- GaN(101̄0) with coadsorbed OH (one on each surface Ga) and H (one on each surface N), etch step *Ga + *NH2 + HF(g) → *Ga-F + NH3(g) (HF turning NH2 into NH3; once the site has reacted with 1 HF), periodic slab with a lateral area of 0.99 nm²: r²SCAN+rVV10 (remark: the saddle covers only a later part of the step) zero-point contribution to the activation barrier measured from the adsorbed reactant -0.02 eV, ΔZPE (separated reactants → TS) 0.04 eV
- chlorinated m-HfO₂(1̄11) with 2.3 terminal and 6.9 bridging Cl per nm², etch step *HfCl2 + *O + HF(g) + HF(g) → *HfCl2-F + *O-H + HF(g) (HF splitting its H-F bond over HfCl2 and O, with a second HF as the proton's relay), at a site where one Hf atom starts bonded to O at 1.98, O at 2.03, O at 2.06, O at 2.17, O at 2.31, Cl at 2.42, Cl at 2.73 Å, 1.31 nm² cell: r²SCAN+rVV10 (remark: includes the strain of a crowded layer) zero-point energy contribution to the activation energy from the adsorbed state -0.10 eV, ΔZPE of the transition state relative to the separated reactants 0.04 eV, zero-point energy correction to the co-adsorption energy of the reactant pair before reaction 0.14 eV, ZPVE correction to ΔE_rxn (separated products relative to separated reactants) 0.12 eV
- H/Si(100)-(2×1) with H-Si-Si-H dimers, etch step (*Si)2(*SiH)SiF + HF(g) → (*Si)(*SiH)SiF2 + *SiH (HF breaking the Si-Si back bond; doped with As; As in place of a subsurface Si, two bonds from the site), periodic slab with a lateral area of 1.18 nm²: r²SCAN+rVV10 (remark: a state is metallic, and so sensitive to the k-mesh) zero-point contribution to the activation barrier measured from the adsorbed reactant -0.16 eV, ΔZPE (separated reactants → TS) -0.09 eV, ZPE correction to the reactant adsorption energy 0.07 eV
- clean silicon (001) 2×1 surface under an equibiaxial in-plane strain of −3.0%, reaction In (adatom) + Si (top layer) → In (top layer) + Si (adatom) (an adatom's exchange into the top layer), 2.22 nm² slab cell: r²SCAN+rVV10 zero-point vibrational energy correction to the barrier height -0.04 eV, zero-point correction to ΔE_rxn -0.01 eV
- Si(110) surface with its remaining dangling bonds terminated by H, reaction BH3(g) → BH2* + H* (dissociative adsorption) at two bonded surface atoms (bare Ge and bare Ge), 1.25 nm² slab cell: r²SCAN+rVV10 ZPE contribution to the surface reaction barrier E_a, referenced to the adsorbed reactant -0.05 eV, ZPE(TS) − ZPE(separated reactants) 0.06 eV, zero-point energy correction to the adsorption energy before reaction 0.11 eV, zero-point energy correction to the reaction energy from the separated reactants to the product 0.07 eV
- clean Ge(001)-2×1, strained by −1.5% in its plane, reaction Ge2H6(g) → GeH3* + GeH3* (dissociative adsorption; the two halves go to facing atoms of two dimer rows) at whichever two nearby dimer atoms give the lowest path (bare Ge and bare Ge), 2.48 nm² cell: r²SCAN+rVV10 ZPE contribution to the surface reaction barrier E_a, referenced to the adsorbed reactant 0.01 eV, ZPE(TS) − ZPE(separated reactants) 0.01 eV, zero-point energy correction to the adsorption energy before reaction 0.00 eV, zero-point energy correction to the reaction energy from the separated reactants to the product 0.03 eV
- bare anatase TiO2(101), etch step CF4(g) → CF3 (on 1 O) + F (on 1 Ti) (CF4 breaking its C-F bond), 1.16 nm² cell: r²SCAN+rVV10 zero-point energy contribution to the activation energy from the adsorbed state -0.05 eV, ΔZPE of the transition state relative to the separated reactants -0.03 eV, zero-point correction to the adsorption energy before reaction 0.02 eV, zero-point energy correction to the reaction energy, from separated reactants to product 0.02 eV
- α-cristobalite SiO2(101) with 4.9 single silanols per nm², reaction O-Ru(EtCp)* + H2O → O-Ru(OH)* + EtCpH (co-reactant's ligand exchange; following O-H* + Ru(EtCp)(dmpd) → O-Ru(EtCp)* + Hdmpd; the grafted Ru is bonded to one O and one OH of the surface; dmpd = 2,4-dimethylpentadienyl), 1.63 nm² cell: r²SCAN+rVV10 ZPE contribution to the surface reaction barrier E_a, referenced to the adsorbed reactant -0.20 eV, ZPE(TS) − ZPE(separated reactants) -0.08 eV, zero-point energy correction to the adsorption energy before reaction 0.13 eV, ZPE(separated products) − ZPE(separated reactants) 0.06 eV
- O-precovered Mo(110) (0.5 ML, 3-fold hollows, 2×1 overlayer), reaction TiCl4 → TiCl3* + Cl* (dissociative adsorption), 1.12 nm² slab cell: r²SCAN+rVV10 (remark: the saddle covers only a later part of the step) zero-point correction to the activation barrier, from the start of the path 0.00 eV, ZPE(TS) − ZPE(separated reactants) 0.01 eV
- adsorbate-free α-Al₂O₃(0001), etch step *AlF + HF(g) → *AlF-F + H (on 1 O) (HF splitting its H-F bond; once the site has reacted with 1 HF), lateral cell area of 1.37 nm²: r²SCAN+rVV10 zero-point energy contribution to the activation energy from the adsorbed state -0.04 eV, ΔZPE of the transition state relative to the separated reactants 0.04 eV, zero-point correction to the adsorption energy before reaction 0.09 eV, zero-point energy correction to the reaction energy, from separated reactants to product 0.10 eV
- clean AlN(11-20), reaction SiH4(g) → SiH3* + H* (dissociative adsorption; SiH3 goes to the N atom and H to the Al atom) at two bonded surface atoms (bare Al and bare N), 1.07 nm² cell: r²SCAN+rVV10 ZPE contribution to the surface reaction barrier E_a, referenced to the adsorbed reactant -0.02 eV, ZPE(TS) − ZPE(separated reactants) 0.06 eV, zero-point energy correction to the adsorption energy before reaction 0.07 eV, zero-point energy correction to the reaction energy from the separated reactants to the product 0.06 eV
- hydroxylated rutile SnO₂(110) with 4.7 terminal OH and 4.7 bridging OH per nm², reaction O-H* + O-Sn(NMe2)3* → (O)2Sn(NMe2)2* + HNMe2 (later ligand exchange; following O-H* + Sn(NMe2)4 → O-Sn(NMe2)3* + HNMe2; the grafted Sn is bonded to one O and one OH of the surface), 1.29 nm² slab cell: r²SCAN+rVV10 (remark: sensitive to the slab's thickness) zero-point vibrational energy correction to the barrier height 0.01 eV